{"formula": "AgSnGaF6", "sg": "P312, No. 149", "case": "-3% (11-20) biaxial strain", "xc": "SevenNet-0 (machine-learned potential)", "strain energy E_s [meV atom⁻¹]": 0.871, "mean in-plane stress (negative in compression) [GPa]": -0.416}
{"formula": "ZnPbF6", "sg": "R-3, No. 148", "case": "ε_[1-100] = +3%, uniaxial", "xc": "r²SCAN", "strain energy E_s [meV atom⁻¹]": 1.092, "uniaxial normal stress (compression negative) [GPa]": 0.817}
{"formula": "AlSiP", "sg": "P3m1, No. 156", "case": "-1.5% (0001) biaxial strain", "xc": "GGA-PBEsol", "strain energy E_s [meV atom⁻¹]": 5.799, "mean in-plane stress (negative in compression) [GPa]": -3.036}
{"formula": "BaBi2Al2O7", "sg": "R32", "case": "-1.5% biaxial strain in the (0001) plane", "xc": "MACE-MPA-0 (machine-learned potential)", "strain energy E_s [meV atom⁻¹]": 3.256, "mean in-plane stress (negative in compression) [GPa]": -1.873}
{"formula": "ordered Ga0.5Al0.5As", "sg": "P3m1, No. 156", "case": "+1.5% (0001) biaxial strain", "xc": "GGA-PBEsol", "strain energy E_s [meV atom⁻¹]": 4.886, "mean in-plane stress (negative in compression) [GPa]": 2.316}
{"formula": "KNbO3", "sg": "Amm2", "case": "+2.25% shear strain between [001] and [100]", "xc": "r²SCAN+D3(BJ)-ATM", "strain energy E_s [meV atom⁻¹]": 1.637, "shear component of the stress tensor [GPa]": 1.928}
{"formula": "MgPb2SnS4", "sg": "P2/m, No. 10", "case": "+2.4% strain along [100], no Poisson relaxation", "xc": "SCAN", "strain energy E_s [meV atom⁻¹]": 3.896, "uniaxial normal stress (compression negative) [GPa]": 2.243}
{"formula": "dimagnesium silicate", "sg": "P-3m1, No. 164", "case": "ε_[1-100] = +1.2%, uniaxial", "xc": "rigid-ion Morse (force field)", "strain energy E_s [meV atom⁻¹]": 0.469, "uniaxial normal stress (compression negative) [GPa]": 1.138}
{"formula": "hcp aluminium", "sg": "P63/mmc, No. 194", "case": "ε_[0001] = -0.8%, uniaxial", "xc": "EAM (force field)", "strain energy E_s [meV atom⁻¹]": 0.151, "uniaxial normal stress (compression negative) [GPa]": -0.349}
{"formula": "B3 beryllium selenide", "case": "-1.2% (111) biaxial strain", "xc": "GFN1-xTB (tight binding)", "strain energy E_s [meV atom⁻¹]": 3.556, "mean in-plane stress (negative in compression) [GPa]": -2.867}
{"formula": "GaBNAs", "sg": "P-6m2", "case": "+1% biaxial strain in the (0001) plane, other dimensions held", "xc": "r²SCAN+D3(BJ)", "strain energy E_s [meV atom⁻¹]": 5.197, "mean in-plane stress (negative in compression) [GPa]": 5.161}
{"formula": "ordered In0.75Ga0.25Te0.5Se0.25S0.25", "sg": "Cm, No. 8", "case": "strained +2.25% in shear between [001] and [010]", "xc": "r²SCAN+D3(BJ)", "strain energy E_s [meV atom⁻¹]": 1.166, "shear component of the stress tensor [GPa]": 0.528}
{"formula": "BeAg2TiS4", "sg": "I-42m, No. 121", "case": "-3% strain along [100], no Poisson relaxation", "xc": "r²SCAN", "strain energy E_s [meV atom⁻¹]": 5.191, "uniaxial normal stress (compression negative) [GPa]": -2.763}
{"formula": "Cs3RbLi2P2", "sg": "Pm", "case": "+1.5% uniaxial strain along [100]", "xc": "rev-vdW-DF2", "strain energy E_s [meV atom⁻¹]": 0.187, "uniaxial normal stress (compression negative) [GPa]": 0.111}
{"formula": "iron monoboride", "sg": "Cmcm, No. 63", "case": "-1.2% (001) biaxial strain", "xc": "MACE-MPA-0 (machine-learned potential)", "strain energy E_s [meV atom⁻¹]": 2.286, "mean in-plane stress (negative in compression) [GPa]": -3.855}
{"formula": "MgZrTeO6", "sg": "P312", "case": "+2% biaxial strain in the (11-20) plane", "xc": "TM", "strain energy E_s [meV atom⁻¹]": 4.806, "mean in-plane stress (negative in compression) [GPa]": 3.338}